Simulation summary

| Compound | Space group | Case | Theory | Remark | E_surf [J/m2] | experiment |
|---|---|---|---|---|---|---|
| Ni1 Pd1(11-20) surface | P-6m2, #187 | 6.8 Å thick film | DFT (PBE) | - | 1.58 | - |
| Tl | Im-3m | (111) surface, 9.2 Å film | DFT (PBEsol) | doubtful: it includes the strain energy of another functional's geometry | 0.33 | Tl (phase not stated): mean surface energy 0.562 J/m² (525 to 559 K) |